Calculated properties

Pd$_8$Au$_3$ [C2/m, monoclinic] by r²SCAN → elastic constant (C46) 2.3 GPa
Sc6FeGa2 [P-62m] by r²SCAN → bulk modulus 73 GPa
ZrCo$_6$Ge$_6$ [P6/mmm, hexagonal] by r²SCAN → states at the Fermi level per eV per atom of its element (Zr 4d) 1.13, states at the Fermi level per eV per atom of its element (Co 3d) 0.67, states at the Fermi level per eV per atom of its element (Ge 4s) 0.034, states at the Fermi level per eV per atom of its element (Ge 4p) 0.19
CaInAl [P$\bar{6}$m2, hexagonal] by r²SCAN → quadrupole coupling size (In) 255 MHz, highest NQR line (In) 42.6 MHz, field gradient Vzz (Al) 1.95 ×10²¹ V/m², field gradient's asymmetry (Al) 0.00, quadrupole coupling size (Al) 6.93 MHz, highest NQR line (Al) 2.08 MHz
KSn$_2$P$_2$ [R$\bar{3}$m, rhombohedral] by r2SCAN+rVV10 → field gradient Vzz (K) -1.71 ×10²¹ V/m², field gradient's asymmetry (K) 0.00, quadrupole coupling size (K) 2.49 MHz, highest NQR line (K) 1.25 MHz, field gradient Vzz (Sn) -5.53 ×10²¹ V/m², field gradient's asymmetry (Sn) 0.00
Sc2Ga2Al3 [C2/m] by r²SCAN → states at the Fermi level per eV per atom of its element (Sc 3d) 0.85, states at the Fermi level per eV per atom of its element (Ga 4s) 0.015, states at the Fermi level per eV per atom of its element (Ga 4p) 0.28, states at the Fermi level per eV per atom of its element (Al 3p) 0.19
Cs$_3$NaIrO$_6$ [R$\bar{3}$c, rhombohedral] by r²SCAN → bulk modulus 38 GPa
YRh$_8$P$_2$ [C2/m, monoclinic] by r²SCAN → states at the Fermi level 0.67 per eV per atom
BaCuP [P63/mmc] by r²SCAN → quadrupole coupling size (Cu) 66.5 MHz, highest NQR line (Cu) 33.2 MHz, field gradient Vzz (P) -2.96 ×10²¹ V/m², field gradient's asymmetry (P) 0.00
Ca2Mg3Au2Ga [Cm] by r²SCAN (remark: metallic, and in good metals electrons carry most of the heat) → bulk over shear modulus 2.47, longitudinal sound speed 3.71 km/s, transverse sound speed 1.90 km/s, mean sound speed 2.13 km/s, Debye temperature 224 K, minimum lattice thermal conductivity 0.52 W/(m K)
Na$_4$Pu$_3$MoN$_8$ [Cm, monoclinic] by HSE → computed band gap 0.32 eV
YbAg$_3$P$_2$S$_8$ [C2/c, monoclinic] by r²SCAN → mean Bader basin volume (Ag) 20.1 Å³, mean Bader basin volume (Yb) 15.0 Å³, mean Bader basin volume (P) 10.1 Å³, mean Bader basin volume (S) 26.8 Å³